Simulation summary

formula, space group, case, functional, remark, result
Mg₂PtPd, Fm3̄m, "+1% uniaxial strain along [111], other dimensions held", DFT-LDA, -, density of states within about 0.2 eV of the Fermi energy 0.357 states/eV per atom; mean Fermi velocity ⟨v_F⟩ 7.922 10⁵ m/s
sodium manganese dioxide, P1̄, -3% biaxial strain in the (001) plane, r2SCAN+rVV10, -, magnetization M 0.00 Bohr magnetons per atom
SnGe₃Si₈, P3m1, -, SevenNet-l3i5 (machine-learned potential), without LO-TO splitting, ω_max(Γ) 433 cm-1
ordered HgS₀.₅Se₀.₅, Cm, -, DFT (PBEsol), without LO-TO splitting, ω_max(Γ) 258 cm-1
Nb₃CrC₂N₂, Cm, -, DFT (PBEsol), -, mean bond length between the Cr site and its 6 nearest neighbours 2.131 Å
RuCu₃, P4/mmm, -, PET-OMat-S (machine-learned potential), -, cell volume per atom 12.4 Å3/atom
PVSe₂Te₂, P2/m, -, DFT-LDA, -, density of states within about 0.4 eV of the Fermi energy 0.445 states/eV per atom; largest on-site spin moment 0.953 μB
Si₄CSn₃, Pm, at 2 GPa, DFT (PBEsol), "doubtful: the k-mesh, or the interpolation on it, may be too coarse", density of states within about 0.2 eV of the Fermi energy 0.196 states/eV per atom
TaRuIrCo, Pmmm, -, DFT-LDA, -, density of states within about 0.2 eV of the Fermi energy 0.848 states/eV per atom; mean Fermi velocity ⟨v_F⟩ 4.010 10⁵ m/s
CaCdCo₅Zn₅, P3m1, -, r2SCAN meta-GGA, -, computed E_g 0.00 eV
ordered MgSn₀.₅Ge₀.₅O₃, R3, "+1.6% uniaxial strain along [1-100], other dimensions held", DFT (PBEsol), -, "strain energy 2.356 meV atom⁻¹; uniaxial stress (+ tensile, − compressive) 4.897 GPa"
TaSi, Cmmm, -, DFT (PBE), without LO-TO splitting, ω_max(Γ) 381 cm-1
Ti2S3Se, -, sheet, DFT-LDA, -, lattice parameter along the a axis 3.289 Å; lattice constant b 5.699 Å; average nearest-neighbor distance 2.382 Å; thickness excluding van der Waals radii 3.121 Å; shortest Ti–neighbor distance in the first coordination shell 2.337 Å; longest Ti bond length in the first coordination shell 2.579 Å
ordered In₀.₅Ga₁.₅O₃, R3, +1.2% biaxial strain in the (0001) plane, PET-OMat-S (machine-learned potential), -, cell volume per atom 11.0 Å3/atom
HfTeF₂, P4/mmm, -, DFT (PBEsol), -, lowest optical phonon frequency at Γ (imaginary shown as negative) -108.3 cm-1
ordered Sc₀.₅In₀.₅N, C2/m, -, DFT (PBE), doubtful: it includes the strain energy of another functional's geometry, formation energy per atom -0.78 eV per atom